Computed values

Q: What does r2SCAN+U and HSE06 give for tavorite-type vanadium fluorophosphate?
A: The electronic permittivity is 3.79, the ionic permittivity is 11.9, the refractive index is 1.95, the birefringence is 0.342, the reflectance below the gap is 0.103 and the electronic polarisability is 9.32 Å³ per formula unit.

Task: estimate the r2SCAN meta-GGA result for SrZrGeO5 (space group C2/c).
Answer: electronic permittivity 3.60, ionic permittivity 14.9, refractive index 1.90, birefringence 0.085, reflectance below the gap 0.096 and electronic polarisability 12.5 Å³ per formula unit

Task: estimate the r2SCAN and r2SCAN+rVV10 result for cubic perovskite rubidium lead trichloride (space group Pm$\bar{3}$m) (remark: has imaginary modes).
Answer: electronic permittivity 3.52, refractive index 1.88, birefringence 0.000, reflectance below the gap 0.093, electronic polarisability 19.3 Å³ per formula unit and highest polar longitudinal frequency 248 cm-1

Q: What does r2SCAN and r2SCAN+rVV10 give for MgGa$_{2}$Te$_{2}$Se$_{2}$ (space group C2)?
A: The electronic permittivity is 6.87, the ionic permittivity is 2.78, the refractive index is 2.62, the birefringence is 0.057, the reflectance below the gap is 0.200 and the electronic polarisability is 31.5 Å³ per formula unit.

Q: What does HSE06 hybrid DFT give for RbP$_{4}$N$_{7}$ (space group Pnma)?
A: The electronic permittivity is 3.81, the refractive index is 1.95, the birefringence is 0.018, the reflectance below the gap is 0.104 and the electronic polarisability is 16.6 Å³ per formula unit.

Task: estimate the HSE06 hybrid DFT result for Sr$_{4}$Hf$_{3}$IrO$_{12}$ (space group P$\bar{1}$).
Answer: electronic permittivity 4.38, refractive index 2.09, birefringence 0.050, reflectance below the gap 0.125 and electronic polarisability 33.6 Å³ per formula unit

Q: What does r2SCAN meta-GGA give for AlSiP (space group P3m1)?
A: The electronic permittivity is 8.94, the ionic permittivity is 1.46, the refractive index is 2.99, the birefringence is 0.003, the reflectance below the gap is 0.249 and the electronic polarisability is 10.7 Å³ per formula unit.

Task: estimate the r2SCAN meta-GGA result for Y3Si3O10F (space group P21/c).
Answer: electronic permittivity 3.07, ionic permittivity 6.55, refractive index 1.75, birefringence 0.036, reflectance below the gap 0.075 and electronic polarisability 20.6 Å³ per formula unit

Q: What does r2SCAN and r2SCAN+rVV10 give for Bi$_{6}$SnSe$_{10}$ (space group R$\bar{3}$m)?
A: The electronic permittivity is 17.1, the ionic permittivity is 57.1, the refractive index is 4.13, the birefringence is 0.879, the reflectance below the gap is 0.372 and the electronic polarisability is 98.5 Å³ per formula unit.

Q: What does r2SCAN+U and HSE06 give for Sr$_{2}$ScMoO$_{6}$ (space group P2$_{1}$/c)?
A: The electronic permittivity is 4.85, the ionic permittivity is 27.7, the refractive index is 2.20, the birefringence is 0.065, the reflectance below the gap is 0.141 and the electronic polarisability is 17.3 Å³ per formula unit.

Q: What does HSE06 hybrid DFT give for In$_{3}$AlO$_{6}$ (space group R$\bar{3}$)?
A: The electronic permittivity is 3.80, the refractive index is 1.95, the birefringence is 0.024, the reflectance below the gap is 0.103 and the electronic polarisability is 13.6 Å³ per formula unit.

Q: What does HSE06 hybrid DFT give for tetrasodium silicate (Na$_{4}$SiO$_{4}$) (space group P$\bar{1}$)?
A: The electronic permittivity is 2.32, the refractive index is 1.52, the birefringence is 0.008, the reflectance below the gap is 0.043 and the electronic polarisability is 8.28 Å³ per formula unit.
Experimentally, Na4SiO4 (P-1) has a refractive index of 1.53 (at 589 nm).

Q: What does r2SCAN meta-GGA give for ScRhF$_{6}$ (space group R$\bar{3}$)?
A: The electronic permittivity is 2.81, the ionic permittivity is 3.42, the refractive index is 1.68, the birefringence is 0.048, the reflectance below the gap is 0.064 and the electronic polarisability is 9.51 Å³ per formula unit.

Q: What does HSE06 hybrid DFT give for TiSn$_{3}$O$_{8}$ (space group Immm)?
A: The electronic permittivity is 4.34, the refractive index is 2.08, the birefringence is 0.154, the reflectance below the gap is 0.124 and the electronic polarisability is 17.6 Å³ per formula unit.

Task: estimate the HSE06 hybrid DFT result for MgZnSnO$_{4}$ (space group Imma).
Answer: electronic permittivity 3.48, refractive index 1.86, birefringence 0.072, reflectance below the gap 0.091 and electronic polarisability 8.66 Å³ per formula unit

Task: estimate the r2SCAN+U and HSE06 result for SrV$_{4}$O$_{10}$ (space group Cm).
Answer: electronic permittivity 6.68, ionic permittivity 14.5, refractive index 2.59, birefringence 1.490, reflectance below the gap 0.196 and electronic polarisability 30.1 Å³ per formula unit

Task: estimate the HSE06 hybrid DFT result for titanite (calcium titanosilicate) (space group C2/c).
Answer: electronic permittivity 3.81, refractive index 1.95, birefringence 0.182, reflectance below the gap 0.104 and electronic polarisability 10.6 Å³ per formula unit
In the lab, CaTiSiO5 (C2/c) shows a refractive index of 2.034 (sphene (titanite), at 589 nm, greatest principal value). In the lab, CaTiSiO5 (titanite (sphene), P21/c) shows a size of the birefringence of 0.13 (single crystal).

Q: What does HSE06 hybrid DFT give for Mg$_{6}$FeO$_{8}$ (space group Fm$\bar{3}$m)?
A: The electronic permittivity is 3.42, the refractive index is 1.85, the birefringence is 0.000, the reflectance below the gap is 0.089 and the electronic polarisability is 15.5 Å³ per formula unit.

Task: estimate the HSE06 hybrid DFT result for Rb$_{2}$TeSe$_{2}$ (space group Cmc2$_{1}$).
Answer: electronic permittivity 5.73, refractive index 2.39, birefringence 0.820, reflectance below the gap 0.169 and electronic polarisability 25.2 Å³ per formula unit

Task: estimate the HSE06 hybrid DFT result for K6MgO4 (space group P63mc).
Answer: electronic permittivity 2.77, refractive index 1.66, birefringence 0.010, reflectance below the gap 0.062 and electronic polarisability 18.0 Å³ per formula unit

Task: estimate the HSE06 hybrid DFT result for HgZn$_{3}$S$_{4}$ (space group P$\bar{4}$3m).
Answer: electronic permittivity 5.68, refractive index 2.38, birefringence 0.000, reflectance below the gap 0.167 and electronic polarisability 24.5 Å³ per formula unit

Q: What does r2SCAN+U+rVV10 and HSE06 give for MoO(PO4) (space group P4/n)?
A: The electronic permittivity is 3.84, the ionic permittivity is 4.43, the refractive index is 1.96, the birefringence is 0.061, the reflectance below the gap is 0.105 and the electronic polarisability is 9.22 Å³ per formula unit.

Q: What does HSE06 hybrid DFT give for dipotassium hexafluorotitanate (K$_{2}$TiF$_{6}$) (space group P6$_{3}$mc)?
A: The electronic permittivity is 2.12, the refractive index is 1.46, the birefringence is 0.014, the reflectance below the gap is 0.035 and the electronic polarisability is 8.70 Å³ per formula unit.
In experiments on K2TiF6 (P-3m1), the refractive index is 1.475 (at 589 nm).

Task: estimate the r2SCAN meta-GGA result for LaMgB$_{3}$O$_{7}$ (space group Cmme).
Answer: electronic permittivity 3.38, ionic permittivity 9.33, refractive index 1.84, birefringence 0.041, reflectance below the gap 0.087 and electronic polarisability 11.6 Å³ per formula unit